Within r²SCAN, KYO2 in R-3m is found to have a volume of 16.0 Å³/atom. MgBe2Se3 in Cc was studied in r²SCAN+rVV10, where its volume equals 19.8 Å³/atom.